Simulation summary

[MACE-MPA-0 (machine-learned potential)] Ag₄CuIn [P3m1, #156]: C44 = 25.47 GPa, ν_VRH = 0.372, aggregate compressional wave velocity V_P = 3.306 km/s, v_t (polycrystal) = 1.492 km/s, elastic Debye temperature θ_D = 190.4 K
[MACE-MPA-0 (machine-learned potential)] Sc₃Hf₃MnSe₂ [P6̄2m, #189] (remark: doubtful: it relaxed to a cell whose proportions differ from the given one's by over 8%): C44 = 58.97 GPa, frequency of the highest optical mode at Γ in the computed cell = 196.3 1/cm, ν_VRH = 0.306, aggregate compressional wave velocity V_P = 4.139 km/s, v_t (polycrystal) = 2.189 km/s, elastic Debye temperature θ_D = 270.6 K